{"compound": "cubic YScIr6B (yttrium scandium iridium boride)", "space_group": "F-43m, No. 216", "method": "optB88-vdW", "remark": "doubtful: it includes the strain energy of another functional's geometry", "energy of mixing from Sc2Ir6B and Y2Ir6B in the Fm-3m structure [meV/atom]": 12.76}